Task: estimate the RPBE on r2SCAN+rVV10 geometries result for a shorted capacitor of polar (Pca21) Hf0.5Zr0.5O2 (001) between W(110) electrodes (8 cation planes thick, ordered alloy, bcc W strained to fit the film, abrupt single-domain model, polarization counted from cubic fluorite, with 1 O removed for each outermost cation at its top interface, polarized away from the top interface) (remark: not checked against measurements).
Answer: shift of the top interface's electron barrier from the stoichiometric interface's -0.10 eV